Computed values

alpha-Al2O3 (R-3c), C on Al's site next to Mg on Al's site, charge +3, spin 3/2, about C1 symmetry, nucleus: Al with 6 O at 1.83 to 2.02 Å, 2.02 Å from the atom with the most spin
functional: r²SCAN on HSE06 geometries
remark: the ground state is unsure; the isotropic part lacks core polarization
isotropic ²⁷Al HFCC: -10.9 MHz
axial part b of the aluminum-27 hyperfine interaction (A∥ = A_iso + 2b): -0.14 MHz

wurtzite aluminum nitride (P6_3mc, hexagonal), calcium–zinc defect pair (Ca_Al–Zn_Al), charge -1, spin 1/2, about Cs symmetry, nucleus: Al with 4 N at 1.87 to 1.90 Å, 4.5 Å from the atom with the most spin, mean of 2 alike
functional: PBEsol on HSE06 geometries
remark: rough, as it's sensitive to the k-mesh; the isotropic part lacks core polarization
isotropic ²⁷Al HFCC: 0.76 MHz
axial part b of the aluminum-27 hyperfine interaction (A∥ = A_iso + 2b): 1.29 MHz